First-principles data

1. Ag2 S2 Se2 Si1 Zn1 in #5: r²SCAN formation energy -0.52 eV per atom